{"compound": "Hg2SnS2Te", "space_group": "I4/mmm, tetragonal", "method": "SCAN", "remark": "doubtful: it includes the strain energy of another functional's geometry", "formation energy [eV/atom]": -0.1}
{"compound": "ScHfNi4Al2", "space_group": "P-6m2, hexagonal", "method": "WC", "formation energy [eV/atom]": -0.6}
{"compound": "Ru3PtAl4", "space_group": "R-3m, rhombohedral", "method": "HSE06 hybrid DFT", "remark": "doubtful: it includes the strain energy of another functional's geometry", "formation energy [eV/atom]": -1.1}
{"compound": "Rb2CaSn2Se4", "space_group": "C2/m, monoclinic", "method": "PET-OMat-S (machine-learned potential)", "formation energy [eV/atom]": -1.1}
{"compound": "cobalt distannide", "space_group": "Fddd, orthorhombic", "method": "GGA-PBEsol", "formation energy [eV/atom]": -0.1}
{"compound": "In3Al2N3P2", "space_group": "Cm, monoclinic", "method": "GGA-PBEsol", "formation energy [eV/atom]": -0.4}
{"compound": "Fe9Ge", "space_group": "C2/m", "method": "r2SCAN meta-GGA", "remark": "doubtful: it includes the strain energy of another functional's geometry", "formation energy [eV/atom]": 0.0}
{"compound": "Fe4Pt3Ni", "space_group": "Pmmm, orthorhombic", "method": "AM05", "remark": "doubtful: it includes the strain energy of another functional's geometry", "formation energy [eV/atom]": -0.2}
{"compound": "Mo3Ru4Co", "space_group": "Cmm2, orthorhombic", "method": "r2SCAN meta-GGA", "formation energy [eV/atom]": 0.2}
{"compound": "Ca2MoAgO6", "space_group": "C2/m, monoclinic", "method": "SCAN", "remark": "doubtful: it includes the strain energy of another functional's geometry", "formation energy [eV/atom]": -2.3}
{"compound": "Pd4Ni3Ga", "space_group": "I4/mmm, tetragonal", "method": "GGA-PBEsol", "formation energy [eV/atom]": -0.2}
{"compound": "Ti3CrB4", "space_group": "R-3m", "method": "RPA@r2SCAN", "remark": "doubtful: it includes the strain energy of another functional's geometry", "formation energy [eV/atom]": -0.3}
{"compound": "LaCoSb", "space_group": "I41md, tetragonal", "method": "r2SCAN meta-GGA", "formation energy [eV/atom]": -0.6}
{"compound": "Ni4Zn5", "space_group": "I4/mmm, tetragonal", "method": "GGA-PBEsol", "formation energy [eV/atom]": -0.2}
{"compound": "antiperovskite Ca3SnO", "space_group": "Pm-3m", "method": "OFR2", "formation energy [eV/atom]": -1.7}
{"compound": "MgPt4Ag", "space_group": "F-43m, cubic", "method": "GGA-PBEsol", "formation energy [eV/atom]": -0.3}